Within GW (G0W0 from HSE06), In4Sb3As (P-43m) is found to have a computed direct gap Eg^dir of 0.25 eV, a quasiparticle renormalization factor Z at the VBM of 0.75 and a quasiparticle weight at the conduction band minimum of 0.77.

Na2B2S5 (Pnma) was studied in DFT-HSE06, where its computed direct gap Eg^dir equals 3.71 eV and its bandgap calculated with spin–orbit coupling (SOC) equals 3.71 eV.